Calculated properties

Within HISS, O interstitial defect in a low-density amorphous InGaZnO4 network (5.24 g cm⁻³) (peroxide-type site, coordination in charge state 0: O_a (Zn 2.11 Å, In 2.21 Å), O_b (Ga 1.90 Å, In 2.25 Å)) (remark: a learned potential made the glass; not checked against measurements, and a related check on crystals missed; one site in one model) is found to have a transition level ε(-2/0) measured down from the CBM of 1.33 eV and a transition level ε(-2/0) measured from the VBM of 1.89 eV.